Calculated properties

[PET-OMat-S (machine-learned potential)] Nb2Ir5Al [Pmmm]: bulk modulus = 255 GPa
[PBEsol] ZnSc2CSn [P4/mmm]: bulk modulus = 109 GPa
[PET-OMat-S (machine-learned potential)] La2Rh4FeBi3 [P-4m2] (remark: not the ground state): bulk modulus = 102 GPa
[PET-OMat-S (machine-learned potential)] Mn2CoPt2Pd3 [Amm2]: bulk modulus = 137 GPa
[PBEsol] Zr2CrMnCo2 [Cmcm] (remark: doubtful): bulk modulus = 181 GPa
[PET-OMat-S (machine-learned potential)] W3Ti2Si2C7 [R3m]: bulk modulus = 195 GPa
[MACE-MPA-0 (machine-learned potential)] Eu2In6Cd [P-3m1]: bulk modulus = 38 GPa
[SevenNet-l3i5 (machine-learned potential)] ZnRh2Se4 [C2/m]: bulk modulus = 65 GPa
[PBEsol] In2Al4As5P [P3m1], lattice fixed to that of Ga2Al4As5P: bulk modulus = 92 GPa
[HSE06] TaPt3 [Pmmn]: bulk modulus = 289 GPa
[r²SCAN] IrCu11 [C2/m]: bulk modulus = 176 GPa
[MACE-MPA-0 (machine-learned potential)] Mo4Rh8Co3Ru [Cm]: bulk modulus = 283 GPa
[PBEsol] CuSnCl3 [Pm]: bulk modulus = 14 GPa
[PBEsol] TaCo4Cu [F-43m]: bulk modulus = 243 GPa
[PET-OMAD-S (machine-learned potential)] RhPdAs [P-62m]: bulk modulus = 185 GPa
[r²SCAN] AuCuS [Cmcm]: bulk modulus = 65 GPa
[HSE06] Ta4Ru [I4/m]: bulk modulus = 235 GPa
[r²SCAN] Mn3Fe2Pt [P3m1] (remark: not the ground state): bulk modulus = 105 GPa
[PET-OMat-S (machine-learned potential)] Sc4Bi2PSe [P4/mmm]: bulk modulus = 70 GPa
[PET-OMat-S (machine-learned potential)] In4Al2N3P3 [P3m1]: bulk modulus = 86 GPa
[MACE-MPA-0 (machine-learned potential)] Pb3GeO [Pm-3m]: bulk modulus = 70 GPa
[rVV10] C6H8Al2O4 [P-1]: bulk modulus = 24 GPa
[PET-OMAD-S (machine-learned potential)] Ta5Cu3 [P4/mmm]: bulk modulus = 182 GPa
[HSE06] VFeGa [I4mm]: bulk modulus = 207 GPa